DFT results

Ba4As (No. 221), Ge replacing As (Ge_As), Ge doping level: 25% by hybrid DFT (HSE06) (remark: doubtful) → D(E) averaged from about 0.4 eV below to about 0.4 eV above E_F 0.862 states/eV per atom
Mo3NbS2Se6 (No. 187), I replacing Se (I_Se) (site 3 of 3), 1/18 substitution by rev-vdW-DF2 → D(E) averaged from about 0.4 eV below to about 0.4 eV above E_F 0.356 states/eV per atom
Zn2IrMg (No. 139), Rh replacing Ir (Rh_Ir), 1/9 substitution by r2SCAN+rVV10+SOC → D(E) averaged from about 0.4 eV below to about 0.4 eV above E_F 0.346 states/eV per atom
In2AgSc3 (No. 164) by DFT (PBEsol) → D(E) averaged from about 0.4 eV below to about 0.4 eV above E_F 0.830 states/eV per atom, polycrystalline shear modulus in the Voigt-Reuss-Hill approximation 28.61 GPa, isotropic Young's modulus in the Voigt–Reuss–Hill (VRH) scheme 76.74 GPa, C11 142.1 GPa, C12 59.69 GPa, C13 40.68 GPa
Co6HfGe4 (P-6m2) by hybrid DFT (HSE06) → D(E) averaged from about 0.4 eV below to about 0.4 eV above E_F 0.293 states/eV per atom
NiRu2Lu3 (No. 123) by hybrid DFT (HSE06) → D(E) averaged from about 0.4 eV below to about 0.4 eV above E_F 0.365 states/eV per atom
Ni2Pt5Si (No. 55), neutral Pt vacancy (V_Pt) (next to 4 Ni, 6 Pt and 2 Si), 32 atoms/cell by DFT (PBEsol) → D(E) averaged from about 0.4 eV below to about 0.4 eV above E_F 1.133 states/eV per atom, spin polarisation of the electronic states near the Fermi level -20.14 %, total magnetization of the cell 5.115 Bohr magnetons, maximum site-projected spin moment 0.475 Bohr magnetons
Ca2Sr3Sb3 (No. 193), Sc replacing Ca (Sc_Ca), 1/8 substitution by r2SCAN+SOC → D(E) averaged from about 0.4 eV below to about 0.4 eV above E_F 0.407 states/eV per atom
Fe2UP2 (No. 139) by DFT (PBEsol) → D(E) averaged from about 0.4 eV below to about 0.4 eV above E_F 1.480 states/eV per atom, spin polarisation of the electronic states near the Fermi level 9.33 %, maximum site-projected spin moment 0.257 Bohr magnetons
Ga3Pd2Ca (No. 191) by SG4 → D(E) averaged from about 0.4 eV below to about 0.4 eV above E_F 0.435 states/eV per atom
2H-NbSe2 (P63/mmc), Sb substituting for Nb, 1 in 8 by r2SCAN+D3(BJ) → D(E) averaged from about 0.4 eV below to about 0.4 eV above E_F 0.578 states/eV per atom
TaMo2TiSe8 (No. 25) by r2SCAN+rVV10 → D(E) averaged from about 0.4 eV below to about 0.4 eV above E_F 0.543 states/eV per atom